Relaxed structures from a DFT study of the aqueous oxidation of the Si-Si bond of SiH(OH)-SiH2 in the ring SiH(OH)(SiH2)5 (a cluster model of amorphous silicon) by HO2⁻; 3 further explicit waters, multistep oxidation

They can include metastable forms and fragments. Learned potentials proposed many of the starting structures.

The reactants' complex (19 H, 6 O and 6 Si atoms, charge -1, singlet), relaxed in B3LYP-D4 in a continuum of water:
31
pbc="F F F"
O 0.897 0.45 1.046
Si -0.575 0.233 1.685
Si -2.195 1.459 0.481
Si -2.226 0.733 -1.751
Si -2.867 -1.525 -1.813
Si -1.404 -2.855 -0.543
Si -1.264 -2.026 1.65
O 4 0.434 1.861
O 3.092 -0.69 1.775
O 1.713 2.884 0.402
O 1.748 -0.37 -1.336
O 3.804 1.397 -0.686
H 4.037 0.76 0.92
H -0.652 0.679 3.117
H -3.562 1.249 1.044
H -1.923 2.926 0.525
H -3.155 1.546 -2.588
H -0.866 0.87 -2.345
H -4.233 -1.636 -1.227
H -2.943 -2.02 -3.217
H -0.06 -2.844 -1.181
H -1.887 -4.267 -0.552
H -0.347 -2.896 2.445
H -2.621 -2.15 2.261
H 2.199 -0.249 1.552
H 1.348 1.984 0.663
H 1.087 3.23 -0.252
H 1.333 -0.086 -0.47
H 1.155 -0.027 -2.021
H 3.194 0.717 -1.058
H 3.172 2.091 -0.386

The products' complex (19 H, 6 O and 6 Si atoms, charge -1, singlet), relaxed in B3LYP-D4 in a continuum of water:
31
pbc="F F F"
O 0.557 0.464 -1.396
Si -0.953 0.992 -1.417
Si -1.395 2.531 0.318
Si -0.825 1.731 2.453
Si -1.754 -0.37 2.933
Si -1.052 -2.003 1.396
Si -2.265 -1.744 -0.599
O -2.064 -0.235 -1.229
O 2.491 0.919 0.331
O 3.398 -1.702 -0.098
O 2.273 1.246 -3.298
O 1.281 -2.032 -1.912
H 1.703 0.781 -0.279
H -1.321 1.614 -2.726
H -2.846 2.88 0.351
H -0.653 3.809 0.101
H -1.249 2.704 3.501
H 0.656 1.603 2.563
H -3.24 -0.28 2.88
H -1.38 -0.769 4.32
H -1.331 -3.36 1.949
H 0.412 -1.89 1.168
H -1.889 -2.768 -1.608
H -3.712 -1.917 -0.3
H 2.108 1.055 1.21
H 3.163 -0.777 0.144
H 2.709 -1.931 -0.762
H 1.627 0.972 -2.588
H 3.024 1.617 -2.813
H 0.965 -1.093 -1.755
H 1.56 -2.049 -2.839

An intermediate (19 H, 6 O and 6 Si atoms, charge -1, singlet), relaxed in B3LYP-D4 in a continuum of water:
31
pbc="F F F"
O 1.257 1.297 -0.282
Si 0.316 0.779 -1.59
Si -1.091 2.799 -1.211
Si -1.854 3.045 1.005
Si -3.082 1.157 1.671
Si -1.941 -0.784 1.012
Si -1.562 -0.651 -1.307
O 1.234 -0.811 -1.796
O 2.668 -0.673 -2.093
O 1.153 -3.188 -0.525
O 2.196 -2.494 1.872
O 3.316 -0.418 0.546
H 1.973 0.701 0.025
H 0.728 1.241 -2.957
H -2.326 2.924 -2.06
H -0.355 4.084 -1.488
H -2.681 4.263 1.274
H -0.684 3.138 1.929
H -4.402 1.154 0.974
H -3.367 1.161 3.137
H -2.724 -1.999 1.385
H -0.642 -0.872 1.736
H -1.514 -2.042 -1.855
H -2.78 -0.023 -1.9
H 3.061 -0.64 -1.186
H 1.124 -2.314 -1.002
H 0.245 -3.526 -0.548
H 2.81 -3.189 2.151
H 1.771 -2.838 1.043
H 3.001 -1.169 1.114
H 4.152 -0.11 0.926
